Formula & Symmetry & Case & Theory & Remark & Result \\
\hline
Mn2Co3Au3 & Pmmm & on the lattice of Mn2Pd3Au3 & DFT-HSE06 & doubtful: the cell isn't fully relaxed & density of states within about 0.2 eV of the Fermi level 0.327 states/eV per atom; spin polarisation near the Fermi level -31.56 %; largest spin moment on one atom 4.358 μB \\
HfAu4Hg & C2/m & - & DFT-r2SCAN & doubtful: it relaxed to a cell whose proportions differ from the given one's by over 8% & density of states within about 0.2 eV of the Fermi level 0.306 states/eV per atom \\